transition-state theory on PBEsol predicts that a lone W adatom on the Mn-alloyed Cu(111) surface, with Mn in 25% of top-layer sites (remark: not checked against measurements; functionals disagree on its spin; the added element's arrangement is assumed; the prefactor is assumed, and may be tenfold off) has a single-path rate of place exchange between adatom and surface atom at 25 °C of 4.9e-13 s⁻¹, a single-path rate of place exchange between adatom and surface atom at 100 °C of 4.3e-08 s⁻¹, a single-path rate of place exchange between adatom and surface atom at 250 °C of 0.018 s⁻¹ and a single-path rate of place exchange between adatom and surface atom at 400 °C of 25 s⁻¹.